DFT results

Task: estimate the LAK on r²SCAN geometries result for an In atom (bonded to 6 O at 2.09 to 2.60 Å) in amorphous In2O3 (defect-free, quenched sample 4) (remark: such values missed their lab check, which had only other elements; a learned potential made the glass).
Answer: quadrupole coupling constant C_Q of ¹¹⁵In 163 MHz

Q: What does r2SCAN meta-GGA give for an In atom (bonded to 5 O at 2.10 to 2.41 Å) in amorphous InGaZnO_x (In/Ga/Zn molar ratio 4/2/3) (defect-free quenched configuration #2) (remark: such values missed their lab check, which had only other elements; a learned potential made the glass; the sign means little, as η is near 1)?
A: The quadrupole coupling constant C_Q of ¹¹⁵In is 259 MHz and the η_Q is 0.92.

Q: What does r2SCAN meta-GGA give for an In atom (with a share of the trapped electrons; neighbours O at 2.14, 2.18, 2.39 and 2.49 Å; nearest metal In at 3.20 Å; 1.79 Å from the defect) at an O vacancy (charge 0; the missing O was bonded to 3 In; nearest metals In at 1.8 Å, In at 1.8 Å, In at 3.0 Å, In at 3.2 Å and In at 3.5 Å) in amorphous In-Ga-Zn oxide (In:Ga:Zn = 10:1:1) (remark: such values missed their lab check, which had only other elements; a learned potential made the glass; the sign means little, as η is near 1)?
A: The quadrupole coupling constant C_Q of ¹¹⁵In is -234 MHz and the η_Q is 0.99.

Task: estimate the r²SCAN with semicore states result for an In atom (bonded to 6 O at 2.07 to 2.40 Å) in a-InGaO (In:Ga = 3:1) (defect-free quenched configuration #3) (remark: such values missed their lab check, which had only other elements; a learned potential made the glass).
Answer: quadrupole coupling constant C_Q of ¹¹⁵In 217 MHz